{"formula": "AgLuMo2O8", "sg": "P-3m1, No. 164", "xc": "hybrid DFT (HSE06)", "mean electron effective mass [m_e]": 1.91}
{"formula": "LaMoN3", "sg": "P2_1/m, No. 11", "case": "+1% biaxial strain parallel to (001)", "xc": "DFT (PBEsol)", "mean electron effective mass [m_e]": 0.97}
{"formula": "C6H2B2Cl2Se4", "sg": "P-1, No. 2", "case": "-2% biaxial strain parallel to (001)", "xc": "BEEF-vdW", "mean electron effective mass [m_e]": 1.18}
{"formula": "NaO8P3", "sg": "C2/m, No. 12", "xc": "TPSS", "mean electron effective mass [m_e]": 0.70}